Simulation summary

rev-vdW-DF2 predicts that atomic O adsorbed on Ru(0001) precovered with 1.3 (Cp) per nm² (1.59 nm² cell) (remark: this method missed its lab check on clean surfaces) has a formation energy (against H2O(g) and H2(g)) of -0.61 eV.